Computed values

amorphous 60.5SnO2–31.4GeO2–8.1In2O3 (mol%) by r2SCAN+rVV10 (remark: a learned potential made the glass) → density 5.992 g/cm³, Young's modulus 107 GPa, mean coordination of the cations 5.50, mean bond length 2.019 Å, formation energy -1.72 eV/atom
amorphous 51In2O3–32Ga2O3–17Al2O3 (mol%) by r2SCAN+rVV10 (remark: a learned potential made the glass) → density 5.811 g/cm³, Young's modulus 110 GPa, mean coordination of the cations 5.06, mean bond length 2.023 Å, formation energy -2.09 eV/atom